3C-SiC, V_C-V_C complex, 3C polytype, charge +1, spin 1/2, about Cs symmetry, nucleus: Si with 4 C at 1.88 to 1.89 Å, 3.05 Å from the atom with the most spin, mean of 2 alike by PBEsol on HSE06 geometries → net spin within the atom's Voronoi cell 0.013 electrons
free pair of neutral lithium and bromine atoms, lowest electronic state found, relative to the separated-atom limit by scalar-relativistic Hartree-Fock (remark: not checked against measurements) → E_int at R = 0.35 Å 640.6 eV, E_int at R = 0.4 Å 473.9 eV, E_int at R = 0.45 Å 354.3 eV, E_int at R = 0.5 Å 265.6 eV, E_int at R = 0.6 Å 153.1 eV, E_int at R = 0.7 Å 93.17 eV
dissociation of gaseous SiF₃(OCH₂CF₃) into SiF₃ and OCH₂CF₃ by ωB97M-V//ωB97X-D3(BJ) (remark: not checked against measurements) → BDE at 0 K 5.40 eV
intermediate of the gas-phase oxidative addition Ru(chd)(CO)2 + H2 → RuH2(chd)(CO)2, singlet, with both the old and the new bonds; chd: 1,3-cyclohexadiene by ωB97X-D3(BJ) → internuclear distance R(H-H) of the bond that undergoes scission 0.87 angstrom, Mayer bond order of the H-H bond cleaved in the reaction 0.61, distance between the Ru and H atoms that become bonded in the reaction 1.76 angstrom, Mayer bond order for the ruthenium–hydrogen bond established in the course of the reaction 0.34
In₂O₃ in the amorphous state, O atom (bonded to 4 In; 3.16 Å from the defect) at interstitial H (charge +1; as a hydroxyl; nearest metals In at 2.5 Å, In at 2.6 Å, In at 2.7 Å, In at 2.7 Å and In at 2.7 Å) by LAK on r2SCAN geometries (remark: such values missed their lab check; a learned potential made the glass; the sign means little, as η is near 1) → ¹⁷O quadrupolar coupling constant C_Q 2.24 MHz
gas-phase dissociative ionization e⁻ + NEtMe2 → CH3N(CH2)CH2CH3 + H⁺ + 2 e⁻, parent molecule: ethyldimethylamine by PBE0-D3(BJ)//ωB97X-D3(BJ) → thermochemical threshold at 0 K 17.36 eV
amorphous TiO₂ surface bearing 4.1 OH groups per nm², reaction O-H* + MoCl5 → O-MoCl4* + HCl at a full inhibitor layer of bis(dimethylamino)dimethylsilane (bound by SiMe2(NMe2)2 + H* → SiC4H12N* + C2H7N; 2.0 per nm²), surface cell area 1.46 nm² by r2SCAN+rVV10 (remark: one patch of a glass that a learned potential made) → TS bond length of the reacting H–Cl pair 1.46 angstrom, TS bond length of the reacting Mo–O pair 1.89 angstrom, TS bond length of the reacting O–H pair 1.30 angstrom, TS bond length of the reacting Mo–Cl pair 2.88 angstrom
the reaction cyclo[CH2CH2CH2CH2CH2]* → cyclo[CH2CH2CH2CH2CH]* + H* on Si-terminated NiSi2(111) by harmonic transition-state theory on RPBE//rev-vdW-DF2 (remark: the reactant is unbound in this method, so this means little) → lg(k_fwd/s⁻¹) at 200 °C -4.9, lg(k_fwd/s⁻¹) at 300 °C -2.0, lg(k_fwd/s⁻¹) at 400 °C 0.1
a Si dangling bond (backed by two C and one N) near the interface of nitrided SiO2 on 4H-SiC(11-20), 0.6 Å into the 4H-SiC from interface 2, total charge 0, reaction: Si• + H2O → Si-OH + H by RPBE (remark: one path at one site in one model; the bonds that change differ from those named; an end point may not be fully relaxed; the reactants have a lower arrangement; not checked against measurements) → forward reaction barrier 0.80 eV, energy difference between final and initial states, E_f − E_i 0.33 eV
the gas-phase dissociation TaCl5(py)⁺ → TaCl4(py) + Cl⁺, py: pyridine by ωB97M-V//ωB97X-D3(BJ) (remark: not checked against measurements) → 0 K dissociation energy 7.13 eV
substitutional H on an O site in amorphous indium hafnium oxide (In/Hf = 5/1), q = +1, d(H–In) = 2.05, 2.11, 2.30 Å, shortest d(H–O) = 2.54 Å by r2SCAN (remark: a learned potential made the glass; this method's wavenumbers just missed their lab check) → frequency of the highest harmonic H mode 1118 1/cm, net charge on H by Bader partitioning -0.53 e
dissociation of gaseous InF₃(C₂H₄) into InF₃ and C₂H₄ by ωB97M-V//ωB97X-D3(BJ) (remark: not checked against measurements) → BDE at 0 K 0.78 eV
body-centered cubic Ba, r2SCAN-relaxed structure by PBEsol + Boltzmann transport with a constant mean free path (remark: not checked against measurements; the structure isn't fully relaxed) → transverse ordinary magnetoresistance Δρ/ρ_0 (three-axis mean, B × mean free path = 100 T·nm) 0.70 %, transverse ordinary magnetoresistance Δρ/ρ_0 (three-axis mean, B × mean free path = 1000 T·nm) 38 %, orbital magnetoresistance with field parallel to current (average of three axes, B times mean free path = 100 T nm) 0.52 %, orbital magnetoresistance with field parallel to current (average of three axes, B times mean free path = 1000 T nm) 19 %
pristine Ru(0001), Cl atom (bonded to 3 Ru of the surface; one of 2 alike) of the adsorbed product of the step TiCl3* → TiCl2* + Cl* (earlier: TiCl4 dissociates at its bond to Cl), coverage = 0.99/nm2 by r2SCAN ΔSCF on r2SCAN+rVV10 geometries (remark: not checked against measurements; the product may have lower forms) → Cl 2p3/2 binding energy shift relative to Cl bonded to Ti in gas-phase TiCl₄ (work function of the adsorbate-free surface added) -2.13 eV, Cl 2p3/2 binding-energy shift excluding final-state relaxation, relative to Cl bound to Ti in gaseous TiCl₄ and aligned to the vacuum level by adding the adsorbate-free work function 0.68 eV, core-hole screening part of the Cl 2p3/2 CLS relative to Cl bonded to Ti in an isolated TiCl₄ molecule, with the pre-adsorption surface work function added to the binding energy -2.81 eV
Br-covered Ge(111), reaction H2(g) + Br* → H* + HBr(g) (exchange with a surface group; the two bonds swap partners) at a surface Ge atom, 1.25 nm² supercell by transition-state theory on HSE06-D3(BJ)//r2SCAN+rVV10 with a ωB97M-V cluster correction (remark: not checked against measurements; a higher saddle may lie on the way) → log10 of the rate in s⁻¹ per unoccupied site for gas-phase reactant at 1 Torr crossing the barrier at 300 °C -16.7, log10 of the rate in s⁻¹ per unoccupied site for gas-phase reactant at 1 Torr crossing the barrier at 400 °C -13.7, log10 of the rate in s⁻¹ per unoccupied site for gas-phase reactant at 1 Torr crossing the barrier at 500 °C -11.4
monoclinic (P21/c) Hf0.5Zr0.5O2 with Fe on 12.5% of the cation sites and compensating vacancies on 3.12% of the O sites, stress-free, one quasi-random Hf14Zr14Fe4O62 cell by HSE06 (remark: not checked against measurements) → pseudocubic lattice parameter, shortest axis 5.124 angstrom, pseudocubic lattice parameter b_pc, with a_pc ≤ b_pc ≤ c_pc 5.154 angstrom, long-axis lattice parameter of the pseudocubic cell 5.306 angstrom